DFT results

- alpha-GaN, H(i)-S(N), spin-polarized, total moment 1 μB at charge state +1 and 0 μB at charge state 0, not the lowest-energy structure but a metastable one at charge state +1: DFT-r2SCAN (remark: one charge is never the lowest (negative U); the pair isn't bound at some charges; such energies were too low in their lab check) vertical emission energy for radiative capture of an electron by the defect in charge state +1 0.66 eV, vertical defect-to-conduction-band transition energy, initial charge 0 2.24 eV, classical (Franck-Condon) emission energy for radiative hole capture at charge 0 0.13 eV, vertical excitation energy from the VBM to the defect level, initial charge state +1 1.70 eV
- α-quartz SiO2 (P3221), interstitial F, net spin 1 μB at charge 0 and 0 μB at charge -1: DFT-r2SCAN (remark: such energies were too low in their lab check) vertical emission energy for radiative capture of an electron by the defect in charge state 0 3.77 eV, vertical excitation energy from the VBM to the defect level, initial charge state 0 2.84 eV